a-HfO2 functionalized with OH at 6.7 groups/nm², surface Hf atom (bonded to 6 O, and to S of the adsorbate; 3.3 Å below the adsorbate-free surface's top heavy atom) beside intact adsorbed PhSH, coverage 0.84 per nm²; HSE06 ΔSCF on r2SCAN+rVV10 geometries (remark: its lab check passed, but had no case like this; one small patch, and a learned potential made the glass; less sure for a transition metal in a compound); core-level Hf 4f7/2 binding-energy shift (relative to the substrate's own line) 0.26 eV
α-cristobalite SiO2(101) with 4.9 single silanols per nm², Hf atom (in C2H8AlHfO3; bonded to 3 O, and to 2 O of the surface) of the adsorbed product of the step Hf-O-H* + AlMe3 → Hf-O-AlMe2* + CH4 (earlier: HfCl4 binds at O-H and loses Cl as HCl, then H2O replaces the grafted group's Cl with OH, releasing HCl (three times)), coverage 0.61 per nm²; HSE06 ΔSCF on r2SCAN+rVV10 geometries (remark: not checked against measurements; the product may have lower forms; less sure for a transition metal in a compound); core-level Hf 4f7/2 binding-energy shift (relative to Hf bonded to 4 Cl in gaseous HfCl4) -1.33 eV